DFT results

a-SiCN:H with 39 at.% H (modeled as Si36N22C28H54), reaction Si-N + H2S → Si-SH + H-N of one molecule with one Si-N bond, one site picked for a low TS, d(Si–N) = 1.71 Å, CN(attacked Si) = 4 N, CN(leaving N) = 1 H + 2 Si, angles to the bond at N = 112°, 127° | PBE0-D3(BJ) on r2SCAN+rVV10 geometries (remark: the glass is a bond-switching model) | calculated band gap at Γ of the host cell before the molecule is added: 5.46 eV | calculated reactant-state energy gap of the cell at the Gamma point (molecule alongside): 5.50 eV